First-principles data

Formula & Theory & Remark & Electron barrier [eV] & Hole barrier [eV] \\
\hline
1L HfSe$_{2}$/Ca$_{2}$N & r²SCAN+rVV10 with HSE06 band edges & this method failed a lab check: a barrier's change between two contacts, against spectra & 0.0672 & 1.07 \\